Computed values

mBEEF predicts that Sc3AlN4 in I4/mmm (-1% biaxial strain in the (001) plane) has an atomic volume of 11 Å³/atom.